PBE+D3(BJ) run on ZnSiN₂ (zinc silicon nitride) in R3m, (11-20)-oriented surface, 4.5 Å film finished: valence band maximum below the vacuum level = 5.5 eV
r2SCAN run on AlB₂P₃ in P3m1, (11-20)-oriented surface, 8.5 Å film finished: valence band maximum below the vacuum level = 5.4 eV
PBE run on zinc-blende ZnO, (110)-oriented surface, 8.2 Å film finished: valence band maximum below the vacuum level = 6.0 eV; vs measured: ZnO (P63mc): ionisation energy 7.4 eV
HSE06@PBE run on Ga₂AlAs₃ in P3m1, (11-20)-oriented surface, 8.1 Å film finished: valence band maximum below the vacuum level = 5.5 eV
HSEsol run on InGaP2 in Pmn21, (100) surface, 6.0 Å film finished: valence band maximum below the vacuum level = 6.0 eV
PBE0@PBE run on ordered Mg₀.₅Cd₀.₅S in P3m1, (11-20)-oriented surface, 8.2 Å film finished: valence band maximum below the vacuum level = 7.4 eV
PBEsol run on perovskite calcium titanium trioxide in Pnma, (100)-oriented surface, 5.4 Å film finished: valence band maximum below the vacuum level = 6.2 eV
WC run on ordered Cd₀.₅Zn₀.₅Te in P3m1, (11-20)-oriented surface, 8.8 Å film finished: valence band maximum below the vacuum level = 5.4 eV